DFT results

Ir₂PtCuAl₄ intermetallic [C222] / HSE06 / bulk modulus: 203 GPa
Ca₂IN [P6₃/mmc], +3% biaxial strain in the (10-10) plane / r2SCAN / volume: 23.8 Å3/atom
NaLiSrSiO4 [I-4], -1% biaxial strain in the (001) plane / r2SCAN / volume: 11.8 Å3/atom
MgAg₄Sn intermetallic [F4̄3m] / LDA / volume: 18.4 Å3/atom
H₆Li₂O₆Pt [P3̄], -2.25% biaxial strain in the (0001) plane / GW (G0W0 from HSE06) / theoretical minimum direct band gap: 6.152 eV
vacancy-ordered double perovskite cesium tellurium iodide / LDA (remark: doubtful: it includes the strain energy of another functional's geometry) / enthalpy of formation: -1.15 eV per atom
zirconium vanadium carbide Zr₂VC₃ [I4/mmm], on the lattice of Zr2TiC3 / r2SCAN / out-of-plane (c-axis) ρλ product: 13.16 10⁻¹⁶ Ω m²
Na2LiTaS4 [P-42m] / r2SCAN+rVV10 / theoretical bandgap energy: 3.48 eV